Computed values

Formula & Space group & System & Method & Remark & Result \\
\hline
dissociative electron attachment to gas-phase Ge(SiH$_3$) giving SiH$_3$⁻ and Ge & - & - & CCSD(T)//ωB97X-D3(BJ) & not checked against measurements; an atom's spin-orbit lowering may be too small & thermochemical threshold E$_{th}$(0 K) 0.93 eV \\
AlN(0001) with its top Al layer fully capped by NH$_2$ and NH$_3$ in a 3:1 ratio & - & surface N atom (bonded to 3 H and Al; donating an H bond to Br, donating 2 H bonds to N; 0.1 Å below the adsorbate-free surface's top heavy atom) beside reacted HBr (split into Br (with no bond to the surface) and H (on N)), areal coverage of 1.00 per square nanometer & r2SCAN on r2SCAN+rVV10 geometries & the slab has an unscreened polarization field; other products may be lower & ground-state Bader charge of N -1.53 e; Bader charge on N in the core-hole state, including the charge of the hole -1.43 e \\
H-terminated Si(110) (apart from the reaction site) & - & band of the antisymmetric deformation of GeH3 bonded to Si (2 modes per cell) at the reacting site after the step GeH4(g) → GeH3* + H* (at two bonded surface atoms (bare Si and bare Si)), in-plane cell area of 1.3 nm² & DFT-PBEsol & the product may have lower forms & intensity-weighted band center in the harmonic approximation 836 cm⁻¹ \\
β-Si$_3$N$_4$(0001) covered with NH$_2$ (6.0 nm⁻²) and NH (6.0 nm⁻²) & - & band of the N-H stretch of weakly hydrogen-bonded NH bonded to two Si (one mode per cell) at the reacting site after the step N-H* + SiH3(NiPr2) → N-SiH3* + HNiPr2, in-plane cell area of 1.5 nm² & DFT-PBEsol & the product may have lower forms & bond length averaged over the stretching bonds 1.034 Å \\
gas-phase DI process e⁻ + As(SiH$_3$)$_2$ → As(SiH$_3$)⁺ + SiH$_3$ + 2e⁻ accompanied by isomerization of the fragment ion & - & - & r2SCAN-D4//ωB97X-D3(BJ) & not checked against measurements & thermochemical threshold E$_{th}$(0 K) 10.90 eV \\
Al–Ce co-doped polar o-phase Hf$_{0.5}$Zr$_{0.5}$O$_2$ (Pca2_1) with Al on 12.5% and Ce on 6.25% of cation sites, compensated by vacancies on 3.12% of O sites & - & stress-free, single Hf$_{13}$Zr$_{13}$Al$_4$Ce$_2$O$_{62}$ special quasirandom structure, collective polarization reversal through the Pbcm intermediate with oxygen crossing the cation planes & r2SCAN+rVV10 & - & mean anion displacement relative to the cations 0.883 Å; path-averaged effective charge of an anion -2.04 e \\
amorphous In-Zn-O with In:Zn = 1:1 & - & hydroxyl's O at interstitial H (charge +1) & r2SCAN with half a core hole & such values missed their lab check; a learned potential made the glass; some sites aren't minima in HSE06; most sites include a lasting rearrangement of the glass & mean O K-edge absorption onset over 15 sites (cross-section threshold 0.25 Mb, 1 eV broadening, calibrated to the measured ZnO peak) 533.21 eV; oxygen K-edge X-ray absorption threshold, lowest of 15 sites, taken where the cross section reaches 0.25 Mb with 1 eV broadening and calibration against the measured peak of ZnO 532.12 eV; upper end of the range of oxygen K-edge onsets across 15 sites (defined at 0.25 Mb, 1 eV spectral broadening, energy axis calibrated with the measured ZnO peak) 533.95 eV; spread (1 s.d.) of the X-ray absorption onset at the oxygen K edge among 15 sites 0.56 eV; O K-edge absorption onset averaged over the 5 sites bonded to 2 In and 1 Zn (0.25 Mb threshold, 1 eV broadening, calibrated to the measured ZnO peak) 532.99 eV; photon energy at which the O K-edge absorption cross-section rises to 0.25 Mb (mean of the 4 sites where the absorber is bonded to 3 In, 1 eV broadening, calibrated on the experimental ZnO peak) 532.91 eV \\
3C-SiC (F-43m) with Sb on 0.926% of the Si sites (4.5×10²⁰ cm⁻³) & - & periodic array of neutral dopants, at the undoped r2SCAN lattice, no spin-orbit coupling & LAK on r2SCAN geometries & not checked against measurements & E$_F$ − E$_C$ 0.293 eV \\
molybdenum & Im-3m & step running along the [010] direction on the (100) facet, stepped (301) face without reconstruction, monolayer steps, 4.7 Å terrace width, 13-coordinate Mo atom counting bonds up to 3.25 Å & DFT-PBEsol & - & displacement u$_⊥$ from the bulk lattice site (normal to the vicinal plane, positive outwards) 0.03 Å; mean signed deviation of bond lengths from their bulk values -0.5 %; centre of gravity of the occupied d states referenced to the Fermi energy -2.90 eV \\
CH$_2$CO* dissociation into CH$_2$* and CO* on Ru(0001) & - & - & r2SCAN+rVV10//rev-vdW-DF2 & not checked against measurements & surface reaction energy ΔE, each adsorbate in its own cell -0.72 eV \\
gas-phase dissociative ionization e⁻ + Ti(MeCp)Cl3 → TiCl3 + MeCp⁺ + 2 e⁻ & - & - & r2SCAN-D4//ωB97X-D3(BJ) & not checked against measurements; a ground state's spin is unsure & thermochemical threshold E$_{th}$(0 K) 11.05 eV \\
amorphous In-Zn-O with In:Zn = 1:2 & - & Zn atom (neighbours O at 1.91, 1.92 and 1.95 Å; nearest metal In at 2.84 Å; 1.73 Å from the defect) at an O vacancy (charge +1; the missing O was bonded to 2 In and 1 Zn; nearest metals Zn at 1.7 Å, In at 1.8 Å, In at 2.3 Å, In at 3.3 Å and Zn at 3.6 Å) & HSE06 on r2SCAN geometries & not checked against measurements; a learned potential made the glass; the isotropic part lacks core polarization; this form is never the stable one in HSE06 & isotropic ⁶⁷Zn hyperfine coupling constant 132 MHz; principal ⁶⁷Zn HFCC (smallest in magnitude) 120 MHz; intermediate-magnitude principal value of the ⁶⁷Zn hyperfine tensor 123 MHz; principal ⁶⁷Zn HFCC (largest in magnitude) 152 MHz \\
amorphous 10:1:1 indium-gallium-zinc oxide & - & O atom (of those within 4 Å) whose 1s level changes most at an O vacancy (charge 0) & r2SCAN with half a core hole & such values missed their lab check; a learned potential made the glass; most sites may ionize in a larger cell; some sites include a lasting rearrangement of the glass & mean O K-edge XAS centroid shift over 14 sites, relative to the same atom in the defect-free structure -0.29 eV; shift in the center of gravity of the O K-edge absorption spectrum relative to the same atom in the defect-free structure, lowest value among 14 sites -0.74 eV; ΔE$_{centroid}$ (O K-edge XAS, same atom with defect minus without, max over 14 sites) -0.03 eV; variability (1 SD) of the shift in the intensity-weighted mean energy of the O K-edge absorption across 14 sites 0.24 eV; average shift in the center of gravity of the O K-edge absorption relative to the same atom without the defect (3 sites with 2 In and 1 Ga nearest neighbors) -0.17 eV; shift of the centroid of the O K-edge absorption (relative to the same atom without the defect, mean over the 5 sites where it's bonded to 4 In) -0.32 eV \\
amorphous phase of InGaZnO$_4$ (270 K/ps quench) & - & In atom (bonded to 4 O and 1 H; to 5 O without the defect; 1.95 Å from the defect) at an O vacancy holding one H (charge +1; as H on metal; the missing O was bonded to 2 In and 1 Zn; nearest metals Zn at 1.9 Å, In at 2.1 Å, In at 2.3 Å, Ga at 3.2 Å and Ga at 3.3 Å) & DFT-r2SCAN & such values missed their lab check, which had only other elements; a learned potential made the glass & nuclear quadrupole interaction constant C_Q(¹¹⁵In) -171 MHz; electric-field-gradient (EFG) asymmetry η 0.71 \\
anatase TiO2 with 1 Hf for Ti in 8 formula units & - & (001) film at +2% biaxial strain, space group P2 & DFT (LDA) & not checked against measurements & strain energy referenced to the fully relaxed, stress-free cell 25.8 meV per formula unit; average in-plane normal stress (positive in tension) 5.9 GPa \\
Y2Rh3Ge & R-3m & r2SCAN structure & LAK & - & areal ballistic conductance for transport normal to the (0001) plane 0.745 ×10¹⁵ S/m²; areal ballistic conductance for transport normal to the (10-10) plane 0.439 ×10¹⁵ S/m²; areal ballistic conductance for transport normal to the (11-20) plane 0.425 ×10¹⁵ S/m²; areal ballistic conductance for transport normal to the (10-11) plane 0.495 ×10¹⁵ S/m² \\